Computed values

B3LYP-D4/C-PCM predicts that the first intermediate in the aqueous cleavage of the Sn-O bond of SnF3-OSi(OH)3 (a cluster model of a silicate of Sn) by HF with H3O⁺ (3 further explicit waters, etchant at 1 mol/L, its parts already together, a path on which the metal first binds the new group; at this point: with the bond whole and a new group other than water on the metal) has a Sn–O distance to the leaving group of 1.990 Å. B3LYP-D4/C-PCM gives the intermediate in the aqueous cleavage of the Sn-O bond of Sn(OH)3-OGa(OH)2(H2O) (a cluster model of an oxide of In, Ga, Zn or Sn, such as IGZO or ITO) by HCl (3 further explicit waters, etchant at 1 mol/L, its parts already together, a path on which the metal first binds the new group; at this point: with the bond whole and a new group other than water on the metal) a Sn–O distance to the leaving group of 2.168 Å, a new Sn–Cl bond length of 2.453 Å and a ∠(new bond, bond to LG) of 89 °. B3LYP-D4/C-PCM predicts that intermediate 1 in the scission of the Sn-O bond of SnO2 (cluster model Sn(OH)3-OSn(OH)3) by H3PO4 in an aqueous medium (2 further explicit waters, etchant at 1 mol/L, a path on which the metal first binds the new group; at this point: with the bond whole and a new group other than water on the metal) has a Sn–O distance to the leaving group of 2.148 Å. B3LYP-D4/C-PCM gives the second transition state in the aqueous cleavage of the Sn-O bond of Sn(CH3)(OH)2-OSn(OH)2CH3 (a cluster model of a tin-oxo resist) by H2O2 (keeping its O-O bond) (3 further explicit waters, etchant at 1 mol/L, a path on which the metal first binds the new group; at this point: H transfer) a Sn–O distance to the leaving group of 2.065 Å and an abs(ν_imag) of 465 cm⁻¹.